Calculated properties

1. clean Mo(110), surface Mo atom (bonded to 10 Mo, and to Cl and Ti of the adsorbate; 0.1 Å above the adsorbate-free surface's top heavy atom; one of 3 alike) beside the adsorbed product of the step TiCl3* → TiCl2* + Cl* (earlier: TiCl4 dissociates at its bond to Cl), coverage 0.89 per nm²: r²SCAN on r²SCAN+rVV10 geometries (remark: the product may have lower forms) net Bader charge of the molybdenum atom in the ground state 0.14 e, Bader atomic charge q(Mo) in the core-hole final state, hole charge counted -0.31 e, spread of the Mo 3d5/2 initial-state shifts across like atoms (highest minus lowest) 0.15 eV